Simulation summary

Crystal & Space group & System & Method & Remark & Result \\
\hline
an O vacancy holding one H in amorphous In-Zn oxide (In:Zn = 1:5) & - & Fermi level at the conduction band minimum, against ½O2 and ½H2 & HSE06 hybrid DFT & a learned potential made the glass; not checked against measurements; some of its traps are shallow in r2SCAN, and may ionise in a larger cell & standard deviation over sites of the formation energy (charge -1) 0.57 eV \\
Zn(OH)⁺ + F + 2e⁻ channel in electron ionization of gaseous ZnF(OH) & - & - & B2GP-PLYP-D3(BJ)//ωB97X-D3(BJ) & not checked against measurements & thermochemical threshold energy at 0 K 13.88 eV \\
gas-phase dissociation SH(OMe)⁻ → SH⁻ + OCH3 & - & - & ωB97M-V//ωB97X-D3(BJ) & not checked against measurements & dissociation energy at 0 K 0.47 eV \\
quartz (silica) & P3_221, trigonal & Mg_Si-H_i associate, charge 0, spin 1/2, about C1 symmetry, nucleus: O with 2 Si at 1.61 Å, 2.62 Å from the atom with the most spin & DD-PBE0 on HSE06 geometries & - & isotropic ¹⁷O hyperfine coupling a -5.87 MHz; axial ¹⁷O hyperfine coupling b (A∥ = a + 2b) -2.06 MHz; quadrupole coupling eQVzz/h of ¹⁷O -5.41 MHz; net spin on the atom (in its Voronoi cell) 0.010 electrons \\
amorphous-phase InGaZnO4 & - & In atom (bonded to 5 O; 3.30 Å from the defect) at an O vacancy holding one H (charge +1; as H on metal; the missing O was bonded to 1 Ga and 2 Zn; nearest metals Zn at 1.9 Å, Zn at 2.1 Å, Ga at 2.1 Å, Zn at 2.8 Å and In at 3.3 Å) & r2SCAN meta-GGA & such values missed their lab check, which had only other elements; a learned potential made the glass; includes a lasting rearrangement of the glass & quadrupole coupling C_Q of ¹¹⁵In -230 MHz; field-gradient asymmetry η 0.32 \\
a free-standing (010) film of 5 cation layers cut from polar orthorhombic (Pca21) ZrO2 & - & polar axis c, bare & HSE06 on r2SCAN+rVV10 geometries & not checked against measurements; it may have no barrier to the lower form; only metastable; the k-mesh can miss a band edge & ionisation energy (face with the higher vacuum level) 7.99 eV; ionisation energy (face with the lower vacuum level) 7.93 eV; electron affinity (face with the higher vacuum level) 3.21 eV; electron affinity (face with the lower vacuum level) 3.15 eV; calculated band gap (counting any surface states) 4.78 eV \\
clean Mo(110) vs. amorphous SiO2 with 4.1 OH/nm² & - & initial uptake of bis(ethylbenzene)molybdenum after the inhibitor aniline (100 Pa; a layer with a one-molecule gap in each cell wherever it stays), at 10 Pa precursor & transition-state theory on r2SCAN+rVV10 (no better than guessing on published processes) & this method missed its lab check on sticking probabilities; first steps on ideal surfaces, not a film's selectivity; one patch of a glass that a learned potential made; the limits are for a further step that takes 1 s or no time; the slab has a lower form; this approach missed its lab check on selectivity; uptake on Mo(110) may be too high; uptake on SiO2 is rough & lower limit of log10 of the uptake rate on Mo(110) over that on SiO2 (150 °C) 5.9; lower limit of log10 of the uptake rate on Mo(110) over that on SiO2 (250 °C) 5.9; lower limit of log10 of the uptake rate on Mo(110) over that on SiO2 (350 °C) 5.9; upper limit of log10 of the uptake rate on Mo(110) over that on SiO2 (150 °C) 7.4; upper limit of log10 of the uptake rate on Mo(110) over that on SiO2 (250 °C) 9.7; upper limit of log10 of the uptake rate on Mo(110) over that on SiO2 (350 °C) 11.3 \\
4H-silicon carbide & - & Ta_i defect, 4H polytype, charge +3, atom: Ta with 6 C at 1.93 to 2.64 Å and 5 Si at 2.27 to 2.50 Å, part of the defect & PBEsol ΔSCF on r2SCAN geometries & such values missed their lab check, which had only other elements; the frozen core may make Ta's shifts 10 to 20% too large & core-level Ta 4f binding-energy shift (relative to Ta on Si's site at charge +1) -0.28 eV \\
H-covered Si(001)-2×1 with rebonded SB steps & - & reaction SnH4(g) + H* → SnH3* + H2(g) (exchange with a surface group; the two bonds swap partners) at a surface Si atom that is rebonded to a step, 4.73 nm² surface cell & transition-state theory on HSE06-D3(BJ)//r2SCAN+rVV10 with a CCSD(T) cluster correction & not checked against measurements; a lower path may exist & log10 of the rate of crossing the barrier in s⁻¹ (from the gas at 1 Torr, per free site, 400 °C) -13.7; log10 of the rate of crossing the barrier in s⁻¹ (from the gas at 1 Torr, per free site, 600 °C) -9.7; log10 of the rate of crossing the barrier in s⁻¹ (from the gas at 1 Torr, per free site, 800 °C) -7.2; log10 of the rate of crossing the barrier in s⁻¹ (from the gas at 1 Torr, per free site, 1000 °C) -5.4; log10 of the rate constant of crossing the barrier in s⁻¹ (from the adsorbed state, 400 °C) -6.5; log10 of the rate constant of crossing the barrier in s⁻¹ (from the adsorbed state, 600 °C) -2.1 \\
gas-phase reaction TaOF3 → TaOF2 + F & - & - & PBE0-D3(BJ) & - & Ta-F distance to the leaving ligand in the reactant 1.859 Å; total Wiberg-Mayer bond order to the leaving ligand 0.81; relaxed force constant of the bond that breaks 479 N/m; Bader charge on the leaving ligand in the reactant -0.67 e; electronic dissociation energy to unrelaxed fragments 643 kJ/mol \\
reaction Ta((CH3)3CN)(N(CH3)2)3(NH)* → Ta((CH3)3CN)(HN(CH3)2)(N(CH3)2)2N* on N-terminated ε-TaN(10-11) & - & - & rev-vdW-DF2 & - & N-H distance in the transition state (breaking bond) 1.21 Å; N-H distance in the transition state (forming bond) 1.38 Å; magnitude of the transition state's imaginary frequency (rigid slab) 1052 cm-1; net Bader charge on the adsorbate in the transition state -1.12 e; zero-point correction to the forward barrier -0.08 eV \\
non-crystalline In–Ga–Zn oxide with [In]:[Ga]:[Zn] = 10:1:1 & - & In atom (bonded to 5 O; 2.75 Å from the defect) at interstitial H (charge +1; as a hydroxyl; nearest metals In at 2.7 Å, In at 2.7 Å, In at 2.8 Å, In at 2.8 Å and In at 2.9 Å) & HSE06 on r2SCAN geometries & such values missed their lab check, which had only other elements; a learned potential made the glass & quadrupole coupling C_Q of ¹¹⁵In 171 MHz \\
elementary step Nb(CH3)2Cl2* + * → Nb(CH3)Cl2* + CH3* on Si-terminated NbSi2(10-12) & - & - & harmonic transition-state theory on r2SCAN+rVV10//rev-vdW-DF2 & the same calculation in rev-vdW-DF2 missed its lab check on barriers; the surface itself rearranges; only an estimate, as no saddle converged & log10 of the forward rate constant in s⁻¹ (200 °C) 12.5; log10 of the forward rate constant in s⁻¹ (300 °C) 12.6; log10 of the forward rate constant in s⁻¹ (400 °C) 12.6; log10 of the backward rate constant in s⁻¹ (300 °C, per site at unit coverages) 0.2 \\
bare C54-TiSi2(001) & - & surface Ti atom (bonded to H and 8 Si; level with the adsorbate-free surface's top heavy atom) beside intact adsorbed trisilylamine, coverage 0.64 per nm² & PBEsol ΔSCF on r2SCAN+rVV10 geometries & its lab check passed, but had no case like this; the thin slab distorts; the surface is metastable, as it has a lower form; at best metastable, as a reacted form is lower; a bond of the surface opens & core-level Ti 2p3/2 binding-energy shift (relative to the substrate's own line) 0.30 eV \\
amorphous WO3 with 4.1 × 10¹⁴ OH/cm² (model of W native oxide) & - & reaction O-H* + Ru(tmm)(CO)3 → O-Ru(CO)3(tmm·H)* (Ru(tmm)(CO)3 = tricarbonyl(trimethylenemethane)ruthenium) at a full inhibitor layer of acetic acid (bound by AcOH + OH* → C2H3O2* + H2O; 3.4 per nm²), in-plane cell area 1.46 nm², pressure of the gas 10 Pa & transition-state theory on rev-vdW-DF2//r2SCAN+rVV10 & not checked against measurements; an unconfirmed saddle; one patch of a glass that a learned potential made; with estimated vibrations & log10 of the rate constant of the reaction from the adsorbed state in s⁻¹ (250 °C) 0.2 \\
BaOs2P2 & I4/mmm, tetragonal & DFT-r2SCAN optimised crystal structure & PBEsol + Boltzmann transport with a constant mean free path & the same calculation in r2SCAN missed its lab check; so anisotropic that a polycrystal's value can lie far from the mean & apparent carrier density from the size of the mean Hall coefficient at 295 K 2.53 ×10²² cm⁻³; Hall mobility at 295 K per nm of mean free path 1.08 cm²/(V s) \\
amorphous In-Ga-Zn oxide (In:Ga:Zn = 3:1:1) & - & Ga atom (bonded to 4 O; 3.07 Å from the defect) at interstitial H (charge -1; as H on metal; nearest metals Ga at 1.6 Å, Ga at 2.1 Å, Ga at 3.1 Å, In at 3.2 Å and In at 3.2 Å) & HSE06 on r2SCAN geometries & such values missed their lab check; a learned potential made the glass; usually not the lowest form at this charge & quadrupole coupling C_Q of ⁷¹Ga -27.3 MHz \\
reaction Ti(CH3CH(CH3)O)4(NH)* → Ti(CH3CH(CH3)O)4* + NH* on N/Ti-terminated TiN(100) & - & - & rev-vdW-DF2 & the barrier may be too low, as DFT didn't follow the whole path & Ti-N distance in the transition state (breaking bond) 3.20 Å; magnitude of the transition state's imaginary frequency (rigid slab) 77 cm-1; net Bader charge on the adsorbate in the transition state -1.42 e; zero-point correction to the forward barrier 0.01 eV \\
In(NH3)⁺ + Cl + 2e⁻ channel in electron ionization of gaseous InCl(NH3) & - & - & PBE0-D3(BJ)//ωB97X-D3(BJ) & not checked against measurements & thermochemical threshold energy at 0 K 9.47 eV \\
bare (110) face of tungsten & - & reaction HfCl4 → HfCl3* + Cl* at a full inhibitor layer of tris(dimethylamino)(methyl)silane (bound by SiMe(NMe2)3 → SiC5H15N2* + C2H6N*; 1.3 per nm²), less one molecule per cell,, 1.48 nm² supercell & optB88-vdW//r2SCAN+rVV10 & not checked against measurements & transition-state energy (relative to the separated reactants) -2.54 eV; activation barrier (from the adsorbed state) 0.40 eV; shift of the transition-state energy by the inhibitor (inhibited less uninhibited surface, each at its best site) -0.09 eV; reaction energy (from the separated reactants to the adsorbed products) -2.56 eV \\
gas-phase dissociative ionization e⁻ + TiMe4 → TiMe3⁺ + CH3 + 2 e⁻ & - & - & CCSD(T)//ωB97X-D3(BJ) & not checked against measurements & thermochemical threshold energy at 0 K 9.69 eV \\
m-hafnia & - & Co_Hf defect, charge -2, spin 3/2, about C1 symmetry, nucleus: O with 3 Hf at 2.09 to 2.17 Å and 1 Co at 2.29 Å, 2.29 Å from the atom with the most spin & r2SCAN on HSE06 geometries & in a test radical the isotropic part was over 25% off the all-electron value & isotropic ¹⁷O hyperfine coupling a -10.0 MHz; axial ¹⁷O hyperfine coupling b (A∥ = a + 2b) -1.99 MHz \\
gas-phase dissociative electron attachment e⁻ + FeCp(SiH3)(CO) → Fe(SiH3)(CO)⁻ + Cp & - & - & PBE0-D3(BJ)//ωB97X-D3(BJ) & not checked against measurements; the double hybrid and the other functionals disagree & thermochemical threshold energy at 0 K 1.89 eV \\
adsorbate-free Co (0001) facet & - & Cl atom (in Cl2MoO; bonded to Mo) of the adsorbed product of the step MoO2Cl2 → MoOCl2* + O*, surface concentration Γ = 1.19 nm⁻² & r2SCAN+rVV10 & the product may have lower forms & bond length Cl-Mo 2.27 Å; height above the adsorbate-free surface's top heavy atom 3.5 Å \\
MoSi2 (molybdenum disilicide) & I4/mmm, tetragonal & C11b-type structure, tensile axis [110], uniaxial stress state & r2SCAN meta-GGA & - & lowest phonon frequency (over a small supercell's wavevectors without the translations, negative if imaginary, at 10% tensile strain) 2.05 THz \\
InP (indium phosphide) & F-43m, cubic & under (001)[100] shear, all other stress components relaxed & HSE06 on r2SCAN geometries & on a coarse k-mesh that may miss the band edges & band gap (at r2SCAN's highest stress) 0.00 eV \\
missing oxygen atom in amorphous In-Ga-Zn oxide with In, Ga and Zn in the atomic ratio 2:1:2 & - & 161-atom supercell, sample 7, EF at the CBM, referenced to ½O2 & DD-PBE0 & a learned potential made the glass; not checked against measurements; corrected for the glass's own relaxation & formation energy at the most stable site (charge +2) 2.70 eV \\
S-doped Cu(111) (one substitutional S in the topmost layer) & - & - & rev-vdW-DF2 & - & height of S above the clean surface's top atoms 0.17 Å; displacement of S from the lattice site 0.20 Å; distance from S to the nearest Cu 2.49 Å; Bader charge of S -0.66 e; largest displacement of a host atom 0.04 Å \\
the aqueous cleavage of the Si-C bond of Si(OH)3-CH2Si(OH)3 (a cluster model of SiC or SiCO) by OH⁻ & - & 3 further explicit waters, etchant at 1 mol/L, associative path & r2SCAN-D4/SMD//B3LYP-D4 & this method missed its lab check; the change with temperature is unreliable & log10 of the Eyring rate per bond in s⁻¹ (80 °C, 1 mol/L of etchant) -2.6 \\
gaseous Cu2(C11H23N2O)2 in the saturated vapor over solid Cu2(C11H23N2O)2 (C11H23N2O has SMILES CC(C)N=C([N-]C(C)C)OC(C)(C)C) & - & molecular crystal, space group Pbca, 4 formula units per primitive cell & PBE0-D4//rev-vdW-DF2 & the same calculation in rev-vdW-DF2 missed its lab check on differences between like compounds; melting and decomposition are ignored; this method overstates metal-organics' vapor pressures, on average over tenfold & mole fraction (at the temperature where the vapor pressure is 1 Torr) 1 \\
RuO4 + BH3 → RuH(O)3(BH2O) (addition, gas phase) & - & - & ωB97M-V on a saddle from the learned potential OrbMol-v2 & not checked against measurements; DFT didn't confirm this saddle & transition-state electronic energy relative to the separated reactants (singlet path, step 1 of 2) -24.2 kJ/mol \\
zinc-blende aluminum phosphide & F-43m, cubic & O_i defect, charge state -2 & HSE06 hybrid DFT & - & on-site force constant of O (in any direction) 11.3 eV/Å² \\